nitrogen vacancy near the Si3N4/Si(001) interface, at a depth of 2.3 Å in amorphous Si3N4 from interface 2, 3-fold coordinated by Si | HISS (remark: one site in one model; includes a wider rearrangement of the stack; the carrier is trapped on other atoms nearby; its rebonding leaves an atom further out short of a bond; the same calculation in HSE06 missed its lab check) | defect level (+1/0) above EV of silicon: 0.95 eV | defect level (0/-1) above EV of silicon: 1.19 eV